First-principles data

BaCaAsH (P63mc), on the lattice of BaCaPH by DD-RSH-CAM -> theoretical energy gap 2.64 eV
RbCuGe2 (P42/mmc) by HSE (remark: doubtful: two programs disagree under PBEsol) -> theoretical energy gap 1.19 eV
Mg2CdGeS4 (#8), under biaxial strain of +2% in the (001) plane by rev-vdW-DF2 (remark: doubtful: the gap is so narrow that the bands may be crossed or inverted) -> theoretical energy gap 0.08 eV
As2Te5 (C2/m), +2% biaxial strain in the (100) plane by SOGGA -> theoretical energy gap 0.00 eV